Task: estimate the PBEsol + a Boltzmann size-effect model result for tetragonal Zr2Al (I4/mcm, no. 140) (grain-boundary-free, perfectly rough surfaces (p = 0), orientationally averaged) (remark: not checked against measurements; its bulk resistivity comes from a calculation that missed its lab check).
Answer: resistivity of a 5 nm wide square wire at 295 K 77.3 micro-ohm cm, resistivity of a 10 nm wide square wire at 295 K 64.2 micro-ohm cm, resistivity of a 20 nm wide square wire at 295 K 58.0 micro-ohm cm and resistivity of a 50 nm wide square wire at 295 K 54.5 micro-ohm cm

Q: What does ωB97M-V//ωB97X-D3(BJ) give for the gas-phase dissociation Al(CF3)Cl⁺ (rearranged) → AlCl + CF3⁺ (remark: not checked against measurements)?
A: The reaction energy for dissociation at 0 K is 3.74 eV.

Q: What does r2SCAN give for an O atom (bonded to 1 In and 2 Ga at 1.87 to 2.08 Å) in amorphous mixed oxide of indium, gallium and zinc in the atomic proportions 1:4:1 (defect-free, melt-quenched sample 2) (remark: such values missed their lab check; a learned potential made the glass)?
A: The ¹⁷O QCC (C_Q) is 5.59 MHz and the asymmetry ηQ of the quadrupole coupling tensor is 0.58.

Task: estimate the r2SCAN result for cubic CdTe (F-43m, no. 216) (fully relaxed (111)[11-2] shear deformation).
Answer: small-strain shear modulus 10.5 GPa

Q: What does rev-vdW-DF2 give for the band of the antisymmetric C-H stretch of CH3 bonded to N (the lower in wavenumber of 2 such; one mode per cell) at the reacting site after the step O-H* + SiMe3(NMe2) → O-SiMe2(NMe2)* + CH4 on a-SiO2 terminated by OH at an areal density of 4.1 nm⁻² (A_cell = 1.5 nm²) (remark: such values missed their lab check in r2SCAN+rVV10; one small patch, and a learned potential made the glass; the product may have lower forms)?
A: The harmonic frequency ω is 2971 cm-1.

Q: What does harmonic transition-state theory on r²SCAN+rVV10//rev-vdW-DF2 give for the surface reaction COH_ads → CO_ads + H_ads on single-crystal Co(0001) (remark: the same calculation in rev-vdW-DF2 missed its lab check on barriers)?
A: The decadic logarithm of the forward rate coefficient in s⁻¹ at 200 °C is 3.9, the decadic logarithm of the forward rate coefficient in s⁻¹ at 300 °C is 5.5, the decadic logarithm of the forward rate coefficient in s⁻¹ at 400 °C is 6.6 and the log10 of the reverse reaction rate per site in s⁻¹ at unit coverages and 300 °C is -4.7.

Q: What does PBEsol ΔSCF on r²SCAN+rVV10 geometries give for an O atom (bonded to H and C, and to Rh of the surface) of intact adsorbed MeOH on clean (111) surface of rhodium (surface concentration Γ = 1.01 nm⁻²) (remark: not checked against measurements)?
A: The core-level O 1s binding-energy shift (relative to O bonded to H and C in gaseous MeOH, after adding the adsorbate-free surface's work function) is -0.96 eV.

Q: What does DD-PBE0 on HSE06 geometries give for Li_Ga in wurtzite GaN (charge -1, spin 1/2, about C3v symmetry, nucleus: Ga with 4 N at 1.93 to 1.96 Å, 1.94 Å from the atom with the most spin, mean of 3 alike)?
A: The CQ(⁶⁹Ga) is 15.3 MHz and the spin-up minus spin-down electron count in the atom's Voronoi cell is -0.005 electrons.

Task: estimate the LDA result for Hf0.5Zr0.5O2 in the polar orthorhombic phase (space group Pca2_1, No. 29) with uncompensated V_O on 3.12% of O sites (ε_biax = +2%, (111) film, one Hf16Zr16O62 SQS, monodomain, axes: 1 long, 3 along P (P = 0 in fluorite)) (remark: not checked against measurements).
Answer: piezoelectric constant e33 -1.76 C/m2, piezoelectric constant e31 -1.54 C/m2, piezoelectric constant e32 -1.53 C/m2, piezoelectric constant e15 -0.24 C/m2 and piezoelectric constant e24 0.77 C/m2

Q: What does ωB97M-V//ωB97X-D3(BJ) give for the gas-phase dissociative ionization e⁻ + MoCl3(PMe3) → MoCl2(PMe3) + Cl⁺ + 2 e⁻ (remark: not checked against measurements; a ground state's spin is unsure)?
A: The 0 K thermochemical limit for the reaction is 16.58 eV.

Q: What does a collision-limit estimate on r²SCAN-D4//PBE0-D3(BJ) give for the gas-phase reaction Pd(PF3)3 → Pd(PF3)2 + PF3 (remark: not checked against measurements)?
A: The log₁₀ of the upper-bound high-pressure-limit rate coefficient in s⁻¹ at 200 °C is 5.6, the log₁₀ of the upper-bound high-pressure-limit rate coefficient in s⁻¹ at 300 °C is 7.7 and the log₁₀ of the upper-bound high-pressure-limit rate coefficient in s⁻¹ at 400 °C is 9.2.

Q: What does r²SCAN+rVV10 give for the reaction B-O + HF → B-F + H-O of one molecule with one B-O bond in borophosphosilicate glass with three B and two P to 14 Si (modelled as Si28B6P4O75) (at one 1.36 Å bond picked as typical, with the attacked B bonded to 3 O, and the leaving O to 1 B and 1 Si at an angle of 127° to the bond, with the molecule beside it, before it reacts) (remark: the glass is a bond-switching model)?
A: The QTAIM charge of the attacked B center is 2.42 e, the AIM charge on the departing oxygen atom is -1.62 e, the Bader charge q of the F from the incoming molecule is -0.81 e and the Bader charge on the transferred H atom is 0.76 e.

Task: estimate the r²SCAN+rVV10 result for Al,Ta co-doped antipolar orthorhombic Pbca HfO2 with 3.12% Al and 3.12% Ta on the cation sites (fully relaxed Hf30AlTaO64 supercell, one special quasi-random structure).
Answer: effective CN of O 3.4 and mean O bond length 2.122 Å

Q: What does ωB97X-D3(BJ) give for the reactant complex (RC) for MoOF4 + Si(OH)2(OSiH3)2 → MoO(OSi(OH)(OSiH3)2)F3 + HF in the gas phase (singlet; second reactant: a molecular model of a geminal silanol; surface modeled: silica)?
A: The S_rel (298 K, 1 bar, separated reactants as zero) is -182.4 J/(mol K) and the net charge of the first reactant fragment from Hirshfeld population analysis is -0.09 e.

Q: What does r²SCAN + spin-orbit coupling + Boltzmann transport with a constant mean free path give for ZrHg3 (Pm-3m) (r2SCAN structure) (remark: the same calculation in r2SCAN missed its lab check; the lattice has imaginary phonons at 295 K in one or more functionals; the mean Hall coefficient's sign depends on the scattering that is assumed)?
A: The ordinary low-field Hall coefficient RH at 295 K (negative for electrons) is 0.475 ×10⁻¹⁰ m³/C.

Task: estimate the HSE06 on r²SCAN geometries result for an O atom (bonded to 3 In and 1 Zn; 3.14 Å from the defect) at an O vacancy (charge 0; the missing O was bonded to 4 In; nearest metals In at 1.7 Å, In at 1.8 Å, In at 2.5 Å, Zn at 2.9 Å and In at 2.9 Å) in a-InZnO (In:Zn = 1:2) (remark: such values missed their lab check; a learned potential made the glass; includes a lasting rearrangement of the glass).
Answer: ¹⁷O QCC (C_Q) 2.61 MHz

Q: What does LAK on r²SCAN geometries give for Si3Ge (P-4m2) with In on 4.17% of the Si sites (1.5×10²¹ cm⁻³) (ordered alloy, periodic array of neutral dopants, site beside 2 Si and 2 Ge, at the undoped r2SCAN lattice, site symmetry mm2, no spin-orbit coupling) (remark: not checked against measurements; another form is close in energy, and other methods may prefer it)?
A: The energy of the conduction valley at 0.33 of the way from Γ to Z relative to the band edge (undoped host) is 0.156 eV and the change on doping in the energy of the conduction valley at 0.33 of the way from Γ to Z relative to the band edge is 0.022 eV.

Q: What does RPBE//rev-vdW-DF2 give for SiBr3I(ads) → SiBr2I(ads) + Br(ads) on Si-terminated tetragonal WSi2(112) (remark: an adsorbate has partly split; the barrier may be far too high, as the path may not begin at the reactant's lowest pose; the saddle is mainly another motion than the bond's breaking; the reactant is unbound in this method, so this means little)?
A: The Ea from the adsorbed reactant is 0.44 eV.

Q: What does HSE06 give for a Si dangling bond with mixed back-bonding (two C, one N) near nitrided-SiO2-covered 4H-SiC(11-20) (0.6 Å into the 4H-SiC from interface 2, total charge 0, reaction: Si-H → bare Si + H in a nearby bond) (remark: one path at one site in one model; the bonds that change differ from those named; this method missed its lab check)?
A: The barrier for the forward reaction is 3.20 eV, the energy of the transition state relative to the final state is 0.50 eV and the energy of reaction (final minus initial state) is 2.70 eV.

Task: estimate the r²SCAN ΔSCF on r²SCAN+rVV10 geometries result for a surface Ti atom (bonded to 8 Si, and to F of the adsorbate; 0.1 Å above the adsorbate-free surface's top heavy atom; one of 2 alike) beside reacted F2 (split into 2 × F (on Ti)) on pristine C54 TiSi2(001) (surface concentration Γ = 0.64 nm⁻²) (remark: its lab check passed, but had no case like this; the thin slab distorts; the surface is metastable, as it has a lower form; other products may be lower).
Answer: Ti 2p3/2 relative binding energy (substrate line set to zero) 1.17 eV, initial-state contribution to the substrate-referenced titanium 2p3/2 binding-energy shift 1.39 eV and Ti 2p3/2 XPS shift due to final-state effects, measured from the substrate's own peak -0.22 eV

Q: What does transition-state theory on optB88-vdW//r²SCAN+rVV10 give for MoO2Cl2 adsorbed on a full inhibitor layer of pivalic acid (bound by tBuCOOH → C5H9O* + O* + ½ H2; 2.6 per nm²) on bare molybdenum(110) (slab cell with a surface area of 1.54 nm²) (remark: not checked against measurements; it binds more strongly between the inhibitors; with estimated vibrations)?
A: The log10 of the molecular desorption rate constant in s⁻¹ at 250 °C is 12.7.

Task: estimate the PBEsol result for polar orthorhombic (Pca21) ZrO2 with Zn on 3.12% of the cation sites and Mo on 3.12% of the cation sites (stress-free, one quasi-random Zr30ZnMoO64 cell) (remark: not checked against measurements).
Answer: orientationally averaged ε∞ 5.66

Q: What does RPBE on r²SCAN geometries give for Co on C's site in Ti2CN (I41/amd) (an ordered alloy) (remark: not checked against measurements)?
A: The E_sol(Co), μ_Co = E_bulk(Co), μC = E(diamond) is 4.02 eV.

Task: estimate the r²SCAN molecular dynamics result for a recoiling C atom in SiC (F-43m) (bonded to 4 Si, 184-atom cell at 0 K, kicked about 3° off [100], 52° from pointing at a bonded neighbour, on a line that passes 0.2 Å from the C atom 4.3 Å ahead, one trajectory after a recoil of 18.8 eV).
Answer: t(E_pot,max) 60.2 fs, distance between the recoiling atom and its original site at the time of maximum PE 3.29 Å, d_min(C–C) reached in the cell 1.27 Å, C–Si distance of closest approach in the simulation cell 1.54 Å and d_min(Si–Si) reached in the cell 2.33 Å

Q: What does RPBE on rescaled r²SCAN geometries give for an unsupported nanowire of diameter 0.98 nm with its axis along [110], made of cubic RhAl (Pm-3m, no. 221) (24 atoms/cell, cell formula Al12Rh12)?
A: The density of states at the Fermi level is 0.348 states/(eV atom).

Task: estimate the ωB97M-V//ωB97X-D3(BJ) result for MnO2F⁺(g) dissociating from its rearranged geometry to MnOF⁺(g) and O(g) (remark: not checked against measurements; unsure, as CCSD(T) disagrees; spin-contaminated).
Answer: reaction energy for dissociation at 0 K 4.27 eV

Q: What does transition-state theory on r²SCAN+rVV10 give for the reaction Ru(chd)(CO)3 → Ru(chd)(CO)2* + CO* (Ru(chd)(CO)3 = tricarbonyl(1,3-cyclohexadiene)ruthenium) at a full inhibitor layer of bis(dimethylamino)dimethylsilane (bound by SiMe2(NMe2)2 → SiC6H17N2* + ½ H2; 1.9 per nm²), less one molecule per cell, on bare ruthenium(0001) (1.57 nm² surface unit cell, gas-phase pressure of 10 Pa) (remark: not checked against measurements; an unconfirmed saddle; the product can fall back, so it assumes a further step that takes 1 s; with estimated vibrations)?
A: The log10 of the net rate per site in s⁻¹ at 150 °C, ignoring competing reactions is 2.8, the log10 of the net rate per site in s⁻¹ at 250 °C, ignoring competing reactions is 2.5 and the log10 of the net rate per site in s⁻¹ at 350 °C, ignoring competing reactions is 2.3.

Task: estimate the r²SCAN-D4//PBE0-D3(BJ) result for the gas-phase reaction FeCpH(CO)2 → FeCp(CO)2 + H (remark: not checked against measurements).
Answer: bond dissociation enthalpy at 298 K 266.7 kJ/mol

Task: estimate the scalar-relativistic MP2 result for an isolated pair of neutral As and Ru atoms (lowest electronic state found, classical scattering by the repulsive part of the potential, by centre-of-mass energy) (remark: not checked against measurements; far from CCSD(T), as second order isn't enough).
Answer: momentum transfer cross-section σmt at a collision energy of 100 eV 4.34 Å², momentum transfer cross-section σmt at a collision energy of 300 eV 2.82 Å², momentum transfer cross-section σmt at a collision energy of 1000 eV 1.52 Å² and momentum transfer cross-section σmt at a collision energy of 3000 eV 0.816 Å²

Task: estimate the r2SCAN result for a freestanding 0.63-nm-thick (110)-oriented thin film of cubic RuAl (Pm-3m, no. 221) (3 layers of atoms, upper face decorated with ordered chlorine adatoms (7.9 nm⁻²), J ∥ [1-10], T = 300 K) (remark: not checked against measurements; magnetic here, unlike the bulk, perhaps spuriously; functionals differ widely on its moments; the adsorbed atoms are so close that they probably repel and overlap).
Answer: ballistic conductance per width G/W at -0.2 eV relative to the Fermi level 5.20 G₀/nm, ballistic conductance per width G/W at -0.1 eV relative to the Fermi level 4.11 G₀/nm, ballistic conductance per width G/W at +0.1 eV relative to the Fermi level 3.28 G₀/nm and ballistic conductance per width G/W at +0.2 eV relative to the Fermi level 3.17 G₀/nm

Q: What does RPBE//r²SCAN+rVV10 give for the etch step (*Si)GeH2F + HF(g) → *SiH + GeH2F2(g) (HF breaking the last Ge-Si back bond) on Si(111) whose top-layer Si atoms each carry one H (A = 1.15 nm² per surface cell) (remark: r2SCAN+rVV10 missed its lab check on barriers)?
A: The reaction barrier with respect to the adsorbed reactant is 1.89 eV, the energy of the transition state relative to the isolated reactants is 1.71 eV and the Ea,rev (from the adsorbed products) is 2.00 eV.

Q: What does binary-encounter-Bethe (BEB) theory on Hartree-Fock orbitals with an ωB97M-V threshold give for gaseous SeH(NCO) (name: hydrido(isocyanato)selenium) (remark: not checked against measurements)?
A: The peak electron-impact total ionization cross section (TICS) is 8.14 Å² and the electron energy at which the ionization cross section peaks is 78 eV.